First-principles data

orthorhombic barium titanate, -0.8% biaxial strain in the (001) plane by DFT (PBE) => energy relative to the unstrained cell 1.693 meV/atom, mean in-plane stress, positive in tension -2.515 GPa
PbBaF4 (R-3m) by DFT-LDA => volume 17 Å³ per atom